* separation of Si(OH)⁺ into Si⁺ and OH fragments in vacuum: ωB97M-V//ωB97X-D3(BJ) (remark: not checked against measurements) energy change on dissociation at 0 K 6.57 eV
* reaction Ta(N(CH3)2)* → Ta* + N(CH3)2* on N-terminated ε-TaN(10-11): r2SCAN+rVV10//rev-vdW-DF2 (remark: the same calculation in rev-vdW-DF2 missed its lab check) transition-state energy relative to the adsorbed reactant 1.11 eV
* bare RuAl(110) surface, C atom (bonded to N and 2 C; C-N 1.35 Å, C-C 1.41 to 1.43 Å) of intact adsorbed benzotriazole, coverage 1.00 × 10¹⁴ cm⁻²: r2SCAN+rVV10 vertical distance above the highest heavy atom of the adsorbate-free surface 2.5 Å
* CuAl$_2$ (space group I4/mcm, #140), Br at a vacancy trap on the Al sublattice: r²SCAN (remark: not checked against measurements; the small cell strains the interstitial, raising its energy) log₁₀ c$_v$ for 50% Br trapping at 100 °C (c$_v$ in vacancies per host atom) -28.5, log₁₀ c$_v$ for 50% Br trapping at 400 °C (c$_v$ in vacancies per host atom) -16.3, log₁₀ c$_v$ for 50% Br trapping at 800 °C (c$_v$ in vacancies per host atom) -10.6
* surface-hydroxylated m-HfO$_2$($\bar{1}$11) (2.3 OH_t and 2.3 OH_br per nm²), surface O atom (bonded to H, O and Hf; donating an H bond to F; 0.2 Å below the adsorbate-free surface's top heavy atom) beside reacted XeF2 (split into Xe (on Hf) and 2 × F (on Hf)), coverage 0.76 × 10¹⁴ cm⁻²: HSE06 ΔSCF on r2SCAN+rVV10 geometries (remark: its lab check passed, but had no case like this; other products may be lower; less sure, as electrons probably drifted into a level that the hole pulls down) O 1s core-level binding energy (CLBE, from the surface's pre-adsorption vacuum level, aligned to one measured peak) 539.18 eV, oxygen 1s core-electron binding energy shift (ΔCEBE) from the same level in the substrate 3.99 eV
* orthorhombic Cu$_2$GeSe$_3$ (space group Imm2, #44), r2SCAN-relaxed structure, a < c < b: LAK + Boltzmann transport with a constant mean free path (remark: not checked against measurements; its Fermi surface is small, so slight doping could change this greatly; it has a gap, or nearly one, in some functional, so may be no metal) Δρ$_⊥$/ρ$_0$ (orbital, averaged over three axes, Bλ = 100 T·nm) 2.5 %, Δρ$_⊥$/ρ$_0$ (orbital, averaged over three axes, Bλ = 1000 T·nm) 110 %, three-axis-averaged longitudinal orbital magnetoresistance at Bλ = 100 T·nm 0.42 %, three-axis-averaged longitudinal orbital magnetoresistance at Bλ = 1000 T·nm 6.8 %
* amorphous InGaZnO4, Zn atom (bonded to 4 O; 2.10 Å from the defect) at interstitial H (charge -1; as a hydroxyl; nearest metals Zn at 2.1 Å, Ga at 2.4 Å, In at 2.5 Å, Zn at 2.6 Å and Zn at 2.7 Å): HSE06 on r2SCAN geometries (remark: such values missed their lab check; a learned potential made the glass; metals trap two of the electrons, and in HSE06 such forms are almost never as stable as charge +1; includes a lasting rearrangement of the glass) QCC C_Q for Zn-67 21.1 MHz
* HCl attack on an In(OH)$_2$(H$_2$O)-OIn(OH)$_2$(H$_2$O) cluster representing In$_2$O$_3$ with In–O bond rupture in aqueous medium, reactants plus 3 explicit H2O, preformed etchant complex conc. 1 M, incoming group attaches to the metal first: ωB97M-V/C-PCM//B3LYP-D4 (remark: this method missed its lab check; the change with temperature is unreliable; the metal has fewer neighbors than in many solids, so may react far more easily than its film; the metal may hold too few waters; ωB97M-V's barriers on metals are below measured ones; forms with a further bridge, which can be much lower, were left out) log10 of the reaction rate per bond in 1/s from the Eyring equation at 80 °C with the preassociated etchant complex at 1 M 7.1
* gas-phase dissociative ionization e⁻ + InMe3(C2H4) → InMe2(C2H4)⁺ + CH3 + 2 e⁻: CCSD(T)//ωB97X-D3(BJ) (remark: not checked against measurements) thermochemical threshold at 0 K 8.20 eV
* bare Mo(110) slab, reaction [CH2O]* + Mo(cht)(CO)3 → [CH2O]Mo(cht)(CO)2* + CO (Mo(cht)(CO)3 = tricarbonyl(cycloheptatriene)molybdenum) at a full inhibitor layer of trimethoxy(propyl)silane (bound by Si(nPr)(OMe)3 → SiC5H13O2* + CH2O* + ½ H2; 2.0 per nm²), at a gas pressure of 10 Pa, in a 1.54 nm² simulation cell: transition-state theory on optB88-vdW//r2SCAN+rVV10 (remark: not checked against measurements; a spectator ligand has slipped on or left its metal; no saddle was found; the products lie above the transition state; with estimated vibrations) log10 of the site-normalised net rate (s⁻¹) at 150 °C, parallel reactions not considered -27.8, log10 of the site-normalised net rate (s⁻¹) at 250 °C, parallel reactions not considered -22.4, log10 of the site-normalised net rate (s⁻¹) at 350 °C, parallel reactions not considered -18.7
* SiH$_3$SiHSiH$_3$ adsorbed on the Si-terminated (111) face of C54-type TiSi$_2$ after preadsorption of 8.8 Br atoms per nm², 1.36 nm² of surface per periodic cell: rev-vdW-DF2 (remark: this method missed its lab check on clean surfaces; the surface itself rearranges; the layer rearranges into a higher form than its reference, and a lower one may exist; the layer has a lower arrangement that the search missed; the search may have missed a lower arrangement of the layer; may include a further rebuilding of the surface; the layer is metastable) E$_{form}$ using SiH$_4$ gas and H$_2$ gas as references -0.07 eV, change in adsorbate binding energy from the clean surface (positive = weakened, negative = strengthened) 0.67 eV
* hydroxyl-terminated wurtzite ZnO(0001) with bridging OH at a surface density of 5.6 nm⁻², surface Zn atom (bonded to 4 O; 1.3 Å below the adsorbate-free surface's top heavy atom; one of 2 alike) beside intact adsorbed MeOH, coverage 0.92 × 10¹⁴ cm⁻²: r2SCAN ΔSCF on r2SCAN+rVV10 geometries (remark: the slab has an unscreened polarization field; the slab's own field lowers the top's lines by roughly 0.2 eV against the substrate's; a bond of the surface opens) zinc 2p3/2 core-electron binding energy shift (ΔCEBE) from the same level in the substrate 0.29 eV, initial-state component of the Zn 2p3/2 binding energy shift with respect to the substrate line 0.13 eV
* interstitial Sr in amorphous Al$_2$O$_3$, ground-state site in each structural model, averaged over models: HSE06 on r2SCAN geometries (remark: not checked against measurements; a learned potential made the glass; charge or spin leaves the guest in some cells; a charge between them is left out, as it didn't stay on the guest) transition level ε(2+/0) measured from the VBM 4.66 eV
* amorphous Si$_3$N$_4$ functionalized with fluorine at 4.3 atoms/nm² and NH at 4.3 groups/nm², reaction N-H* + HfCp(NMe2)3 → N-Hf(C5H5)(NMe2)2* + HNMe2 (HfCp(NMe2)3 = (cyclopentadienyl)tris(dimethylamido)hafnium), cell footprint 1.16 nm²: HSE06-D3(BJ)//r2SCAN+rVV10 (remark: not checked against measurements; its edge-sharing tetrahedra may be unusually reactive; one patch of a glass that a learned potential made; the slab has a lower form) overall reaction energy, separated reactants to separated products (annealed surface) -1.15 eV
* Ir(111) (clean surface), surface Ir atom (bonded to 9 Ir, and to C of the adsorbate; 0.2 Å above the adsorbate-free surface's top heavy atom) beside intact adsorbed COS, coverage 0.98 × 10¹⁴ cm⁻²: r2SCAN ΔSCF on r2SCAN+rVV10 geometries (remark: its lab check passed, but had no case like this; at best metastable, as a reacted form is lower) Ir 4f7/2 binding energy (referenced to the Fermi level, calibrated to one measured line) 60.89 eV, iridium 4f7/2 core-electron binding energy shift (ΔCEBE) from the same level in the substrate 0.08 eV, initial-state component of the Ir 4f7/2 binding energy shift with respect to the substrate line -0.09 eV, Ir 4f7/2 XPS shift due to final-state effects, measured from the substrate's own peak 0.17 eV
* monoanion [TaCl$_2$(OH)$_4$]⁻ in water solution, octahedrally coordinated, singlet spin state: B3LYP-D4/C-PCM with 12 explicit outer waters average bond distance r(Ta–Cl) 2.638 Å, mean Ta–OH bond distance 1.929 Å, total number of HBs donated to the outer solvating waters 4, H-bond count with outer waters (solute as acceptor) 8
* gas-phase dissociation ZrCl3(dmp)⁻ → ZrCl2(dmp) + Cl⁻, dmp: 3-dimethylaminopropyl: ωB97M-V//ωB97X-D3(BJ) (remark: not checked against measurements) energy change on dissociation at 0 K 2.23 eV
* gas-phase reaction Sr(guan)2 → Sr(guan) + guan, guan: N,N'-diisopropyl-2-dimethylamidoguanidinato: ωB97M-V//PBE0-D3(BJ) (remark: not checked against measurements) BDE at 298 K 403.7 kJ/mol, reaction Gibbs free energy at 298 K and 1 bar 339 kJ/mol, reaction Gibbs free energy at 500 K and 1 bar 291 kJ/mol, reaction Gibbs free energy at 700 K and 1 bar 244 kJ/mol
* amorphous SiBCN with 8 at.% H (Si$_{28}$B$_{24}$N$_{54}$C$_8$H$_{10}$ model), one N2 molecule, guest stationary in the most stable position of one cell, its centre 3 Å from the nearest atom of the empty glass, nearest guest–host pair N–H at 2.62 Å: r2SCAN+rVV10 (remark: the glass is a bond-switching model; for the intact gas, which may also react with the glass) highest harmonic vibrational wavenumber of the guest in the rigid glass 2500 cm⁻¹, 2nd largest harmonic wavenumber of the guest species with the host immobilized 140 cm⁻¹, 3rd highest harmonic frequency from the guest-only partial Hessian 130 cm⁻¹, harmonic wavenumber ν̃ of the 4th highest guest mode in a rigid glass matrix 110 cm⁻¹, harmonic wavenumber ν̃ of the 5th highest guest mode in a rigid glass matrix 90 cm⁻¹, harmonic wavenumber ν̃ of the 6th highest guest mode in a rigid glass matrix 60 cm⁻¹
* decomposition of surface-bound BH$_3$ to surface-bound BH$_2$ and hydrogen adatom on Co(0001): RPBE//rev-vdW-DF2 (remark: not checked against measurements) reaction energy E$_{rxn}$, non-interacting separate adsorbates 0.02 eV
* isolated neutral Tl–Tl diatomic system, state: lowest found, energy reference: free atoms: scalar-relativistic PBE0 (remark: not checked against measurements; lacks spin-orbit coupling, which matters here) interaction energy at a separation of 1.2 Å 176.7 eV, interaction energy at a separation of 1.3 Å 116.4 eV, interaction energy at a separation of 1.4 Å 76.02 eV, interaction energy at a separation of 1.5 Å 49.58 eV, interaction energy at a separation of 1.6 Å 32.29 eV, interaction energy at a separation of 1.8 Å 13.39 eV
* rutile TiO$_2$ (space group P4$_2$/mnm, #136), Fe substitutional on Ti, charge +2, spin 2, about Cs symmetry, nucleus: O with 1 Fe at 1.90 Å and 2 Ti at 1.95 to 2.00 Å, 1.9 Å from the atom with the most spin, mean of 2 alike: PBEsol on HSE06 geometries ¹⁷O Fermi contact term -1.08 MHz, ¹⁷O axial hyperfine parameter b with A∥ = a + 2b 2.72 MHz, ¹⁷O NQCC -3.46 MHz, Voronoi atomic spin population ρ 0.086 electrons
* gas-phase reaction WCl5(NMe2) → WCl5 + NMe2: a collision-limit estimate on ωB97M-V//PBE0-D3(BJ) (remark: not checked against measurements; unsure, as CCSD(T) disagrees; spin-orbit coupling is treated only roughly) log10 of the upper-bound first-order rate constant (s⁻¹) in the high-pressure limit at 200 °C -0.6, log10 of the upper-bound first-order rate constant (s⁻¹) in the high-pressure limit at 300 °C 2.8, log10 of the upper-bound first-order rate constant (s⁻¹) in the high-pressure limit at 400 °C 5.2
* second transition state in the aqueous cleavage of the Si-C bond of Si(OH)3-CH2SiH3 (a cluster model of SiC or SiCO) by H3PO4, 3 further explicit waters, etchant at 1 mol/L, dissociative path; at this point: Si-C breaks and H transfer: ωB97M-V/SMD//B3LYP-D4 Wiberg bond index of the Si–C bond to the leaving group 0.05, IAO charge on the central Si atom 1.96 e, leaving-carbon IAO charge -0.90 e